copper (Fm-3m), step running along the [1-10] direction on the (110) facet, obtained from the unreconstructed stepped (7 7 -1) surface with single-layer steps and 12.5 Å terraces / RPBE on rescaled PBEsol geometries (remark: the same calculation in r2SCAN+rVV10 missed its lab check; not converged with the slab's thickness or the k-mesh) / E_step per period along the step 0 meV / E_step per unit length -0.1 meV/Å
iridium (Fm-3m), step running along the [1-10] direction on the (110) facet, obtained from the unreconstructed stepped (5 5 -1) surface with single-layer steps and 9.6 Å terraces / LDA on rescaled PBEsol geometries (remark: the same calculation in r2SCAN+rVV10 missed its lab check; not converged with the slab's thickness or the k-mesh; the unreconstructed terrace may be unstable against steps) / E_step per period along the step -108 meV / E_step per unit length -40.0 meV/Å
platinum (Fm-3m), type A step (close-packed edge, {100}-type riser) between (111) terraces, obtained from the unreconstructed stepped (223) surface with single-layer steps and 11.2 Å terraces / LDA on rescaled PBEsol geometries (remark: the same calculation in r2SCAN+rVV10 missed its lab check) / E_step per period along the step 402 meV / E_step per unit length 145.6 meV/Å